Calculated properties

r²SCAN gives Y₁₂Co₆Al (space group Im3̄) an yttrium 4d density of states at the Fermi energy per eV per yttrium atom of 0.66, a cobalt 3d density of states at the Fermi energy per eV per cobalt atom of 0.66 and an aluminum 3p density of states at the Fermi energy per eV per aluminum atom of 0.32.
r²SCAN predicts that NpPS (space group Cm) has a neptunium 6d density of states at the Fermi energy per eV per neptunium atom of 0.041, a neptunium 5f density of states at the Fermi energy per eV per neptunium atom of 0.31, a phosphorus 3p density of states at the Fermi energy per eV per phosphorus atom of 0.085 and a sulfur 3p density of states at the Fermi energy per eV per sulfur atom of 0.032.
r²SCAN gives La₁₂Co₆Au (space group Im3̄) a lanthanum 5d density of states at the Fermi energy per eV per lanthanum atom of 0.77, a lanthanum 4f density of states at the Fermi energy per eV per lanthanum atom of 0.083, a cobalt 3d density of states at the Fermi energy per eV per cobalt atom of 0.66 and a gold 5d density of states at the Fermi energy per eV per gold atom of 0.046.
r²SCAN predicts that Y₃Mg₃PdSi₂ (space group P6̄2m) has an yttrium 4d density of states at the Fermi energy per eV per yttrium atom of 0.53, a palladium 4d density of states at the Fermi energy per eV per palladium atom of 0.074 and a silicon 3p density of states at the Fermi energy per eV per silicon atom of 0.18.
r²SCAN predicts that DyAu3Al7 (space group R-3c) has a dysprosium 5d density of states at the Fermi energy per eV per dysprosium atom of 0.28, a gold 5d density of states at the Fermi energy per eV per gold atom of 0.035 and an aluminum 3p density of states at the Fermi energy per eV per aluminum atom of 0.16.
r²SCAN predicts that Ta5Al3 (space group Cmmm) has a tantalum 5d density of states at the Fermi energy per eV per tantalum atom of 0.69 and an aluminum 3p density of states at the Fermi energy per eV per aluminum atom of 0.17.
r²SCAN gives Ti2Rh (space group I4/mmm) a titanium 3d density of states at the Fermi energy per eV per titanium atom of 0.41 and a rhodium 4d density of states at the Fermi energy per eV per rhodium atom of 0.16.
r²SCAN predicts that Zn₁₅Ga (space group P6̄m2) has a zinc 3d density of states at the Fermi energy per eV per zinc atom of 0.005, a gallium 4s density of states at the Fermi energy per eV per gallium atom of 0.13 and a gallium 4p density of states at the Fermi energy per eV per gallium atom of 0.30.
r2SCAN+rVV10 gives AgNb₄P₂S₂₀ (space group C2/c) a silver 4d density of states at the Fermi energy per eV per silver atom of 0.003, a niobium 4d density of states at the Fermi energy per eV per niobium atom of 0.54, a phosphorus 3p density of states at the Fermi energy per eV per phosphorus atom of 0.003 and a sulfur 3p density of states at the Fermi energy per eV per sulfur atom of 0.047.
r²SCAN predicts that Ba₂Au₂In (space group Cmmm) has a barium 5d density of states at the Fermi energy per eV per barium atom of 0.63, a gold 5d density of states at the Fermi energy per eV per gold atom of 0.054, an indium 5s density of states at the Fermi energy per eV per indium atom of 0.037 and an indium 5p density of states at the Fermi energy per eV per indium atom of 1.10.
r²SCAN gives Zr₂Ni₂Zn (space group Immm) a zirconium 4d density of states at the Fermi energy per eV per zirconium atom of 1.14, a nickel 3d density of states at the Fermi energy per eV per nickel atom of 0.59 and a zinc 3d density of states at the Fermi energy per eV per zinc atom of 0.014.
r²SCAN predicts that Sr₂Pd₄ZnGe₃ (space group P4̄m2) has a strontium 4d density of states at the Fermi energy per eV per strontium atom of 0.48, a palladium 4d density of states at the Fermi energy per eV per palladium atom of 0.30, a zinc 3d density of states at the Fermi energy per eV per zinc atom of 0.009, a germanium 4s density of states at the Fermi energy per eV per germanium atom of 0.050 and a germanium 4p density of states at the Fermi energy per eV per germanium atom of 0.72.